When an atom of carbon moving along the Si(III)-O-Si(IV) bridge (no. 4, bridging angle 129°) at the model A interface of silicon (110) and SiO$_2$ under an applied strain of -0.1% is calculated with PET-MAD (a learned potential), the E$_f$ (relative to the atom in c-Si) is 4.35 eV and the E$_m$ is 1.84 eV. When B hopping along Si⁰-Si²⁺-O at a Si(001)/SiO2 interface, model A (entry 34: Si-Si 2.38 Å, Si-O-Si 142°) is calculated with HSE06, the E$_f$ (relative to the atom in c-Si) is 2.67 eV, the reaction energy of the hop is -0.469 eV and the E$_m$ is 0.188 eV. We ran PET-MAD (a learned potential) on the elementary Tl diffusion step along Si(+1)–O–Si(+4) at crossing 33 (160° Si–O–Si angle) of the -2.2%-strained model A Si(110)–SiO$_2$ boundary and found that its E$_f$ (relative to the atom in c-Si) is 0.841 eV and its reaction energy of the hop is 3.16 eV. We ran HSE06 (CP2K, on relaxed structures) on Si hopping along O-Si⁴⁺-NH(for O) at a rough Si(001)/SiO2 interface (around 1: Si-O-Si 115° and 132°) at +3.9% strain and found that its E$_f$ (relative to the atom in c-Si) is 3.50 eV and its reaction energy of the hop is 1.30 eV. We ran PET-MAD (a learned potential) on F hopping along O-P(for Si⁴⁺)-O in amorphous SiO2, model E (around 31: Si-O-Si 120° and 120°) and found that its E$_f$ (relative to the atom in c-Si) is -0.724 eV and its E$_m$ is 1.44 eV. When Ge hopping along Si³⁺-O-Ge(for Si⁴⁺) at a Si(110)/SiO2 interface, model C (across 13: Si-O-Si 136°) at +3.2% strain is calculated with PET-MAD (a learned potential), the E$_f$ (relative to the atom in c-Si) is 2.97 eV and the reaction energy of the hop is -1.75 eV. We ran HSE06 (VASP, on a learned potential's structure) on Si migration along the Si²⁺–O–Si⁴⁺ path at the Si(001)/SiO$_2$ interface (model A, across-type path 19, Si–O–Si angle 144°) and found that its E$_f$ (relative to the atom in c-Si) is 4.17 eV and its reaction energy of the hop is -0.0277 eV. When Si hopping along Si³⁺-C(for Si³⁺)-O at a Si(001)/SiO2 interface, model B (entry 1: Si-Si 2.26 Å, Si-O-Si 123°) at +4.0% strain is calculated with PET-MAD (a learned potential), the E$_f$ (relative to the atom in c-Si) is -1.38 eV and the reaction energy of the hop is 0.727 eV.